{"formula": "TaNbVW intermetallic", "sg": "No. 216", "xc": "r2SCAN+D3(BJ)", "electronic density of states near the Fermi level (within about 0.2 eV) [states/eV per atom]": 1.133, "mean Fermi velocity ⟨vF⟩ [10⁵ m/s]": 5.288, "direction-averaged Drude plasma frequency [eV]": 7.910, "directionally averaged resistivity–mean free path product [10⁻¹⁶ Ω m²]": 4.871}
{"formula": "ruthenium platinum oxide (RuPtO4)", "sg": "No. 65", "case": "under biaxial strain of -1.2% in the (001) plane", "xc": "AM05", "electronic density of states near the Fermi level (within about 0.2 eV) [states/eV per atom]": 0.635, "E_strained − E_unstrained [meV per atom]": 4.126, "half-trace of the in-plane stress tensor (compression negative) [GPa]": -4.858}
{"formula": "Y3In", "sg": "P4/mmm", "xc": "rMS-RPBEl", "electronic density of states near the Fermi level (within about 0.2 eV) [states/eV per atom]": 1.135, "mean Fermi velocity ⟨vF⟩ [10⁵ m/s]": 2.266}
{"formula": "Cu4TeSe5", "sg": "No. 87", "xc": "WC", "electronic density of states near the Fermi level (within about 0.2 eV) [states/eV per atom]": 0.481}
{"formula": "TaNiCu4 intermetallic", "sg": "No. 216", "case": "constrained to the TaPtCu4 lattice", "xc": "HISS", "electronic density of states near the Fermi level (within about 0.2 eV) [states/eV per atom]": 0.412}
{"formula": "ZnSiBi2", "sg": "I-42d", "xc": "vdW-DF-cx", "electronic density of states near the Fermi level (within about 0.2 eV) [states/eV per atom]": 0.055}
{"formula": "CuSn2 intermetallic", "sg": "No. 225", "xc": "HISS", "remark": "doubtful", "electronic density of states near the Fermi level (within about 0.2 eV) [states/eV per atom]": 0.422, "mean Fermi velocity ⟨vF⟩ [10⁵ m/s]": 12.47}
{"formula": "lanthanum manganese iron silicide (LaMnFeSi2)", "sg": "No. 119", "xc": "r2SCAN meta-GGA", "electronic density of states near the Fermi level (within about 0.2 eV) [states/eV per atom]": 0.592, "spin polarisation in the vicinity of the Fermi level [%]": -39.25, "highest spin moment of any atom [μB]": 3.597}